First-principles data

- amorphous-phase Al₂O₃, reaction Al-O + CH3OH → Al-OCH3 + H-O of one molecule with one Al-O bond, at one 1.81 Å bond picked as typical, with the attacked Al bonded to 4 O, and the leaving O to 4 Al at angles of 105°, 106° and 109° to the bond: rev-vdW-DF2 on r2SCAN+rVV10 geometries (remark: the same calculation in r2SCAN+rVV10 missed its lab check on reaction energies; a learned potential made the glass; other bonds change too; the search is unsure in glasses with a metal; includes a lasting rearrangement of the glass) energy change on reaction, starting from the free gas and the gas-free glass (negative when favoured) 4.18 eV
- the reaction CH3CH2C* → CH3CHC* + H* on Rh(211): harmonic transition-state theory on RPBE//rev-vdW-DF2 log10 of the forward rate constant in s⁻¹ at 200 °C 6.3, log10 of the forward rate constant in s⁻¹ at 300 °C 7.4, log10 of the forward rate constant in s⁻¹ at 400 °C 8.2, log10 of the reverse rate constant in s⁻¹ at 300 °C, per site at unit coverages 8.3
- cubic In₂O₃, Fe incorporated on the In sublattice (Fe_In), charge +1, spin 2, on the In site with 6 O at a mean 2.19 Å, about C2 symmetry, nucleus: In with 6 O at 2.12 to 2.39 Å, 3.85 Å from the atom with the most spin, mean of 2 alike: r2SCAN on HSE06 geometries indium-115 quadrupole coupling constant eQV_zz/h 239 MHz, N↑ − N↓ in the atom's Voronoi cell 0.003 electrons
- the reaction CH2NH2* → CH2NH* + H* on Ni-terminated δ-Ni2Si(100) (axes b < a < c): harmonic transition-state theory on RPBE//rev-vdW-DF2 log10 of the forward rate constant in s⁻¹ at 200 °C 4.7, log10 of the forward rate constant in s⁻¹ at 300 °C 6.4, log10 of the forward rate constant in s⁻¹ at 400 °C 7.5, log10 of the reverse rate constant in s⁻¹ at 300 °C, per site at unit coverages 7.0
- oxygen interstitial in a-Ga₂O₃, at a site where it rests at charge 0 as a peroxide ion, with O bonded to Ga at 1.97 Å, Ga at 2.01 Å, and O bonded to Ga at 1.88 Å, Ga at 2.12 Å: DFT-r2SCAN (remark: a learned potential made the glass; not checked against measurements, and a related check on crystals missed; one site in one model) transition level (0/2−) above E_v 0.92 eV
- surface scission of the Ni–CH₃CH(CH₃)NC(CH₂)NCH(CH₃)CH₃ bond, Ni(CH₃CH(CH₃)NC(CH₂)NCH(CH₃)CH₃)* → Ni* + CH₃CH(CH₃)NC(CH₂)NCH(CH₃)CH₃*, on NiSi(111) with mixed Ni/Si termination: harmonic transition-state theory on RPBE//rev-vdW-DF2 log10 of the forward rate constant in s⁻¹ at 200 °C 6.2, log10 of the forward rate constant in s⁻¹ at 300 °C 7.4, log10 of the forward rate constant in s⁻¹ at 400 °C 8.2, log10 of the reverse rate constant in s⁻¹ at 300 °C, per site at unit coverages 8.6
- trigonal SiO₂ in P3₁21, α-quartz structure, in tension along [0001], other stresses relaxed: DFT-r2SCAN ε_trans along [21̄1̄0] at ε_axial = +27.5% -6.7 %, ε_trans along [21̄1̄0] at ε_axial = +30% -7.5 %, ε_trans along [21̄1̄0] at ε_axial = +32.5% -8.2 %, ε_trans along [21̄1̄0] at ε_axial = +35% -8.9 %, ε_trans along [21̄1̄0] at ε_axial = +37.5% -9.5 %, ε_trans along [21̄1̄0] at ε_axial = +40% -10.1 %
- a-InGaZnO₄ cooled at a rate of 3 × 10¹² K/s, O atom (bonded to 2 In and 1 Zn; 3.36 Å from the defect) at an O vacancy holding one H (charge +1; as H on metal; the missing O was bonded to 1 In, 1 Ga and 2 Zn; nearest metals Zn at 1.8 Å, In at 2.2 Å, Zn at 2.3 Å, Zn at 3.0 Å and Ga at 3.1 Å): HSE06 on r2SCAN geometries (remark: such values missed their lab check; a learned potential made the glass) ¹⁷O C_Q 4.62 MHz
- cubic CoSi₂ in Fm3̄m, vacant Co site (Vac_Co): PBEsol + defect scattering theory (remark: not checked against measurements) dilute-limit defect resistivity per at.% 10.8 μΩ cm per at.%
- the gas-phase dissociative electron attachment e⁻ + GeH3(NEt2) → GeH3 + NEt2⁻: ωB97M-V//ωB97X-D3(BJ) (remark: not checked against measurements) thermochemical threshold at 0 K 2.26 eV
- Si₂H₆* + F* → SiH₃SiH₂* + HF* on Si-terminated RhSi(011) (MnP-type, b < a < c): r2SCAN+rVV10//rev-vdW-DF2 (remark: the same calculation in rev-vdW-DF2 missed its lab check; the barrier may be far too high, as the path may not begin at the reactant's lowest pose; probably too high; only an estimate, as no saddle converged) activation energy relative to the separately adsorbed reactants 1.18 eV
- TiN/Al₀.₆₇Sc₀.₃₃N/TiN stack in short circuit ((0001)-oriented wurtzite film, Ti-terminated (111) electrodes), 10 cation planes thick, ordered alloy with zigzag chains of the rarer cation, rock-salt TiN strained to fit the film, abrupt single-domain model: RPBE on r2SCAN+rVV10 geometries (remark: the same calculation in r2SCAN+rVV10 missed its lab check; the electrode is strained by up to 5.6%; includes any change in the interface's bonding) change in the interfacial barrier E_C − E_F on ferroelectric switching (P away from minus toward the electrode) -1.01 eV
- gas-phase dissociation OEt → C2H5 + O, parent molecule: ethoxyl radical: PBE0-D3(BJ)//ωB97X-D3(BJ) (remark: not checked against measurements; a structure keeps a stray imaginary mode) BDE(0 K) 3.99 eV
- gaseous SiI2, 10 Pa in 100 Pa of N2: unimolecular rate theory on ωB97M-V//PBE0-D3(BJ) (remark: this method missed its lab check on main-group rates) decadic logarithm of the maximum total rate coefficient for single-step unimolecular decomposition in s⁻¹ at 100 °C -26.9, decadic logarithm of the maximum total rate coefficient for single-step unimolecular decomposition in s⁻¹ at 200 °C -19.2, decadic logarithm of the maximum total rate coefficient for single-step unimolecular decomposition in s⁻¹ at 300 °C -14.3, decadic logarithm of the maximum total rate coefficient for single-step unimolecular decomposition in s⁻¹ at 400 °C -10.9
- a 2-atom Ir cluster on Si(111), with one CH3 on each top Si atom: r2SCAN+rVV10 (remark: this method missed its lab check; reactions weren't searched for, so a lower one may exist) relative energy of the surface-bond-cleaving geometry versus the lowest-lying intact geometry -6.06 eV
- an isolated pair of neutral Sr atoms, lowest electronic state found, relative to the separate atoms: scalar-relativistic MP2 (remark: not checked against measurements) energy relative to the separated atoms at R = 1.6 Å 27.51 eV, energy relative to the separated atoms at R = 1.8 Å 15.30 eV, energy relative to the separated atoms at R = 2 Å 9.183 eV, energy relative to the separated atoms at R = 2.2 Å 5.978 eV, energy relative to the separated atoms at R = 2.4 Å 4.267 eV, energy relative to the separated atoms at R = 2.6 Å 3.220 eV